RPBE on r²SCAN geometries gives vacancy-mediated migration of Na in tantalum nitride [#189] (Ta-site species + V_Ta pair, chemical-potential range cut off by elemental precipitation or spontaneous vacancies, stability against other compounds not imposed) (remark: the same calculation in r2SCAN missed its lab check; may not be converged with the cell's size; diffusion in real samples may be far faster) an activation energy of diffusion with equilibrium vacancies, Ta-rich of 6.38 eV and an activation energy of diffusion with equilibrium vacancies, N-rich of 4.41 eV.
PBEsol on r²SCAN geometries predicts that vacancy-mediated migration of Cd in rhodium [#225] (replacing rhodium, with a rhodium-site vacancy as its partner) (remark: the same calculation in r2SCAN missed its lab check on differences between solutes) has an activation energy of diffusion with equilibrium vacancies of 3.91 eV and a Q at fixed vacancy concentration of 1.74 eV.
r²SCAN predicts that vacancy-mediated migration of Fe in titanium monosilicide [#62] (replacing titanium, paired with a titanium vacancy, axes b < c < a, rich limits from the pure elements or spontaneous vacancy formation, competing compounds not considered) (remark: this method missed its lab check; diffusion in real samples may be far faster) has an activation energy of diffusion with equilibrium vacancies, Ti-rich of 6.30 eV and an activation energy of diffusion with equilibrium vacancies, Si-rich of 4.69 eV.
RPBE on r²SCAN geometries predicts that vacancy-mediated migration of Ni in niobium trialuminide [#139] (Al-site species + V_Al pair, chemical-potential range cut off by elemental precipitation or spontaneous vacancies, stability against other compounds not imposed) (remark: the same calculation in r2SCAN missed its lab check; diffusion in real samples may be far faster) has an activation energy of diffusion with equilibrium vacancies, Nb-rich of 3.38 eV and an activation energy of diffusion with equilibrium vacancies, Al-rich of 3.94 eV.
r²SCAN predicts that Re migration by the vacancy mechanism in MoC [P-6m2] (on Mo's site, paired with a vacancy of Mo, rich limits set by the pure elements or spontaneous vacancies, ignoring other compounds) (remark: this method missed its lab check; a structure wasn't relaxed in its final electronic state; diffusion in real samples may be far faster) has an activation energy of diffusion with equilibrium vacancies, Mo-rich of 9.24 eV and an activation energy of diffusion with equilibrium vacancies, C-rich of 8.81 eV.
optB86b-vdW on r²SCAN geometries gives vacancy-mediated migration of In in niobium nitride [#187] (N-site species + V_N pair, chemical-potential range cut off by elemental precipitation or spontaneous vacancies, stability against other compounds not imposed) (remark: the same calculation in r2SCAN missed its lab check; diffusion in real samples may be far faster) an activation energy of diffusion with equilibrium vacancies, Nb-rich of 4.40 eV and an activation energy of diffusion with equilibrium vacancies, N-rich of 7.07 eV.
PBEsol on r²SCAN geometries gives vacancy-mediated migration of Na in ruthenium monosilicide [#221] (Si-site species + V_Si pair, chemical-potential range cut off by elemental precipitation or spontaneous vacancies, stability against other compounds not imposed) (remark: the same calculation in r2SCAN missed its lab check; may not be converged with the cell's size; diffusion in real samples may be far faster) an activation energy of diffusion with equilibrium vacancies, Ru-rich of 2.64 eV and an activation energy of diffusion with equilibrium vacancies, Si-rich of 3.56 eV.
r²SCAN gives vacancy-mediated migration of Hf in zirconium diboride [#191] (Zr-site species + V_Zr pair, chemical-potential range cut off by elemental precipitation or spontaneous vacancies, stability against other compounds not imposed) (remark: this method missed its lab check; may not be converged with the cell's size; diffusion in real samples may be far faster) an activation energy of diffusion with equilibrium vacancies, Zr-rich of 11.41 eV and an activation energy of diffusion with equilibrium vacancies, B-rich of 8.22 eV.
optB86b-vdW on r²SCAN geometries gives vacancy-mediated migration of Ir in molybdenum disilicide [#139] (Mo-site species + V_Mo pair, chemical-potential range cut off by elemental precipitation or spontaneous vacancies, stability against other compounds not imposed) (remark: the same calculation in r2SCAN missed its lab check; may not be converged with the cell's size; an upper bound; diffusion in real samples may be far faster) an activation energy of diffusion with equilibrium vacancies, Mo-rich of 9.13 eV and an activation energy of diffusion with equilibrium vacancies, Si-rich of 7.75 eV.
RPBE on r²SCAN geometries gives vacancy-mediated migration of Hf in molybdenum mononitride [#62] (replacing molybdenum, paired with a molybdenum vacancy, axes b < c < a, rich limits from the pure elements or spontaneous vacancy formation, competing compounds not considered) (remark: the same calculation in r2SCAN missed its lab check; the perfect host can distort, which makes this less sure; a structure wasn't relaxed in its final electronic state; diffusion in real samples may be far faster) an activation energy of diffusion with equilibrium vacancies, Mo-rich of 2.98 eV and an activation energy of diffusion with equilibrium vacancies, N-rich of 2.54 eV.
r²SCAN predicts that vacancy-mediated migration of Sc in AlTi2C [#194] (replacing aluminum, with an aluminum-site vacancy as its partner) (remark: this method missed its lab check; a structure wasn't relaxed in its final electronic state; diffusion in real samples may be far faster) has an activation energy for diffusion including the vacancy formation energy relative to bulk aluminum of 4.05 eV.
r²SCAN predicts that vacancy-mediated migration of Y in ruthenium aluminide [#221] (Ru-site species + V_Ru pair, chemical-potential range cut off by elemental precipitation or spontaneous vacancies, stability against other compounds not imposed) (remark: this method missed its lab check; an upper bound; diffusion in real samples may be far faster) has an activation energy of diffusion with equilibrium vacancies, Ru-rich of 3.70 eV and an activation energy of diffusion with equilibrium vacancies, Al-rich of 2.28 eV.
r²SCAN predicts that Ni diffusion via vacancies in dinickel silicide [#62] (self-diffusion, b the shortest and c the longest axis, chemical-potential range limited by precipitation of the pure elements or by vacancies forming spontaneously, without other compounds as competing phases) (remark: this method missed its lab check; diffusion in real samples may be far faster) has an activation energy of diffusion with equilibrium vacancies, Ni-rich of 2.28 eV and an activation energy of diffusion with equilibrium vacancies, Si-rich of 1.49 eV.
RPBE on r²SCAN geometries predicts that vacancy-mediated migration of Sn in dimolybdenum carbide [#60] (Mo-site substitution plus Mo vacancy, a < c < b cell convention, element-rich limits at the elemental phases or spontaneous vacancy onset, ignoring other compounds) (remark: the same calculation in r2SCAN missed its lab check; diffusion in real samples may be far faster) has an activation energy of diffusion with equilibrium vacancies, Mo-rich of 4.84 eV and an activation energy of diffusion with equilibrium vacancies, C-rich of 4.57 eV.
RPBE on r²SCAN geometries predicts that vacancy-mediated migration of Pd in AlOs [#221] (Al-site species + V_Al pair, chemical-potential range cut off by elemental precipitation or spontaneous vacancies, stability against other compounds not imposed) (remark: the same calculation in r2SCAN missed its lab check; a lower, disordered structure isn't counted; an upper bound; diffusion in real samples may be far faster) has an activation energy of diffusion with equilibrium vacancies, Os-rich of 5.34 eV and an activation energy of diffusion with equilibrium vacancies, Al-rich of 6.07 eV.
RPBE on r²SCAN geometries predicts that vacancy-mediated migration of Pt in AlTa2C [#194] (replacing aluminum, with an aluminum-site vacancy as its partner) (remark: the same calculation in r2SCAN missed its lab check; diffusion in real samples may be far faster) has an activation energy for diffusion including the vacancy formation energy relative to bulk aluminum of 3.43 eV.
r²SCAN predicts that vacancy-mediated migration of Bi in zirconium carbide [#225] (Zr-site species + V_Zr pair, chemical-potential range cut off by elemental precipitation or spontaneous vacancies, stability against other compounds not imposed) (remark: this method missed its lab check; an upper bound; a lower path may be missing; diffusion in real samples may be far faster) has an activation energy of diffusion with equilibrium vacancies, Zr-rich of 9.93 eV and an activation energy of diffusion with equilibrium vacancies, C-rich of 8.78 eV.
r²SCAN gives vacancy-mediated migration of Li in Al3Ru2 [#139] (Ru-site species + V_Ru pair, chemical-potential range cut off by elemental precipitation or spontaneous vacancies, stability against other compounds not imposed) (remark: this method missed its lab check; an upper bound; diffusion in real samples may be far faster) an activation energy of diffusion with equilibrium vacancies, Ru-rich of 5.53 eV and an activation energy of diffusion with equilibrium vacancies, Al-rich of 3.62 eV.
optB86b-vdW on r²SCAN geometries gives vacancy-mediated migration of Sn in zirconium [#194] (replacing zirconium, with a zirconium-site vacancy as its partner) (remark: the same calculation in r2SCAN missed its lab check on differences between solutes) an activation energy of diffusion with equilibrium vacancies of 2.96 eV and a Q at fixed vacancy concentration of 0.79 eV.
r²SCAN predicts that vacancy-mediated migration of Pt in molybdenum phosphide [#187] (P-site species + V_P pair, chemical-potential range cut off by elemental precipitation or spontaneous vacancies, stability against other compounds not imposed) (remark: this method missed its lab check; diffusion in real samples may be far faster) has an activation energy of diffusion with equilibrium vacancies, Mo-rich of 3.35 eV and an activation energy of diffusion with equilibrium vacancies, P-rich of 4.76 eV.
optB86b-vdW on r²SCAN geometries predicts that vacancy-mediated migration of Zn in tantalum hemicarbide [#164] (Ta-site species + V_Ta pair, chemical-potential range cut off by elemental precipitation or spontaneous vacancies, stability against other compounds not imposed) (remark: the same calculation in r2SCAN missed its lab check; diffusion in real samples may be far faster) has an activation energy of diffusion with equilibrium vacancies, Ta-rich of 8.12 eV and an activation energy of diffusion with equilibrium vacancies, C-rich of 7.13 eV.
r²SCAN gives vacancy-mediated migration of Ag in iridium monosilicide [#62] (substitutional on the Si site, paired with a Si vacancy, b < a < c setting, chemical potentials limited by the elemental phases or spontaneous vacancy formation, competing compounds neglected) (remark: this method missed its lab check; diffusion in real samples may be far faster) an activation energy of diffusion with equilibrium vacancies, Ir-rich of 2.62 eV and an activation energy of diffusion with equilibrium vacancies, Si-rich of 4.08 eV.
PBEsol on r²SCAN geometries predicts that La migration by the vacancy mechanism in VN [P-6m2] (on V's site, paired with a vacancy of V, rich limits set by the pure elements or spontaneous vacancies, ignoring other compounds) (remark: the same calculation in r2SCAN missed its lab check; a structure wasn't relaxed in its final electronic state; diffusion in real samples may be far faster) has an activation energy of diffusion with equilibrium vacancies, V-rich of 6.18 eV and an activation energy of diffusion with equilibrium vacancies, N-rich of 3.42 eV.
r²SCAN predicts that Ti migration by the vacancy mechanism in ScAl [Pm-3m] (on Sc's site, paired with a vacancy of Sc, rich limits set by the pure elements or spontaneous vacancies, ignoring other compounds) (remark: this method missed its lab check; the whole cell distorts, so it may depend on the cell's size; diffusion in real samples may be far faster) has an activation energy of diffusion with equilibrium vacancies, Sc-rich of 2.86 eV and an activation energy of diffusion with equilibrium vacancies, Al-rich of 1.88 eV.